Ti3RuCoCu [I4/mmm], I4/mmm order with 100% unlike pairs by MS-PBEl (remark: doubtful: it includes the strain energy of another functional's geometry) => ΔE vs. P4mm order -21.04 meV per atom